DFT results

Ir(CH2CHCH2)2(a) → Ir(CH2CHCH2)(CH2CHCH)(a) + H(a) on IrAl(110)-Al/Ir; RPBE//rev-vdW-DF2 (remark: a bond is so stretched that an adsorbate may be little more than its pieces); activation energy from the adsorbed reactant: 0.12 eV
surface reaction cyclo[CCCHCHCHCH](a) → CCHCHCHCHC(a) on the Mo(110) facet; rev-vdW-DF2 (remark: this method missed its lab check); activation energy from the adsorbed reactant: 0.82 eV
the reaction AlBr2I* → AlBrI* + Br* on Al/Sc-terminated Al3Sc(111); optB88-vdW//rev-vdW-DF2 (remark: the same calculation in rev-vdW-DF2 missed its lab check); activation energy from the adsorbed reactant: 0.21 eV; transition-state level on the energy profile, with the gas-phase reactant as zero: -2.08 eV
CH3OH* → CH3O* + H* step on the Si-terminated IrSi(011) slab (axes b < a < c); r2SCAN+rVV10//rev-vdW-DF2 (remark: the same calculation in rev-vdW-DF2 missed its lab check); activation energy from the adsorbed reactant: 0.19 eV; transition-state level on the energy profile, with the gas-phase reactant as zero: -1.00 eV
the reaction TiBr4* → TiBr3* + Br* on Si-terminated C49-TiSi2(021) (axes a < c < b); optB88-vdW//rev-vdW-DF2 (remark: the same calculation in rev-vdW-DF2 missed its lab check; DFT didn't follow the whole path); activation energy from the adsorbed reactant: 0.07 eV; transition-state level on the energy profile, with the gas-phase reactant as zero: -0.60 eV
dissociation of adsorbed SiF2I into SiF2* and I* on Si-terminated NiSi2(111); RPBE//rev-vdW-DF2; activation energy from the adsorbed reactant: 0.80 eV
the reaction HCOO* → CO2* + H* on Rh(211); r2SCAN+rVV10//rev-vdW-DF2 (remark: the same calculation in rev-vdW-DF2 missed its lab check; the slab's lower magnetic state isn't used); activation energy from the adsorbed reactant: 1.04 eV
the reaction HCl* → Cl* + H* on Si-terminated tetragonal WSi2(112); RPBE//rev-vdW-DF2; activation energy from the adsorbed reactant: 0.28 eV; transition-state level on the energy profile, with the gas-phase reactant as zero: 0.29 eV
scission of SiH3* into SiH2* and H* on Si-terminated MnP-type RhSi(011) (cell axes ordered b < a < c); optB88-vdW//rev-vdW-DF2 (remark: the same calculation in rev-vdW-DF2 missed its lab check); activation energy from the adsorbed reactant: 0.19 eV
dissociation step *CH2CH → *CH2 + *CH on the (10-11) facet of Ru; optB88-vdW//rev-vdW-DF2 (remark: the same calculation in rev-vdW-DF2 missed its lab check); activation energy from the adsorbed reactant: 0.76 eV
CH3CH(CH3)N(a) → CH3C(CH3)N(a) + H(a) on NiAl(110)-Al/Ni; optB88-vdW//rev-vdW-DF2 (remark: the same calculation in rev-vdW-DF2 missed its lab check); activation energy from the adsorbed reactant: 0.92 eV
the reaction CH3C(CH2)OH* → CH3C(CH)OH* + H* on Ni(111); optB88-vdW//rev-vdW-DF2 (remark: the same calculation in rev-vdW-DF2 missed its lab check); activation energy from the adsorbed reactant: 0.56 eV; transition-state level on the energy profile, with the gas-phase reactant as zero: -0.49 eV